Computed values

Task: estimate the r2SCAN+rVV10 result for a surface Si atom (bonded to 2 Ge, and to N of the adsorbate; level with the adsorbate-free surface's top heavy atom) beside intact adsorbed NH on Si0.5Ge0.5(100)-(2×1), with one H on each dimer atom (coverage 0.82 per nm²) (remark: one random arrangement of the alloy; at best metastable, as a reacted form is lower; a bond of the surface opens).
Answer: shortest Si-Ge bond distance 2.37 Å, d_max(Si–Ge) 2.38 Å and Si(surface)-N(adsorbate) bond distance 1.61 Å